DFT results

AlInSe3, sheet | hybrid DFT (HSE06) (remark: doubtful) | E_vac − E_VBM: 6.75 eV
HfZrTaS6 [P312], sheet, 2 layers | rev-vdW-DF2 | DOS within ~0.2 eV of EF: 0.419 states/eV per atom
AsCsF4(100) slab [C2], t_film = 15.2 Å | HSEsol+SOC | E_vac − E_VBM: 7.73 eV
Ba3Hf2O9Zr [P-3m1] | hybrid DFT (HSE06) | calculated widest gap in the density of states around EF: 4.981 eV | calculated E_LUMO − E_HOMO: 4.981 eV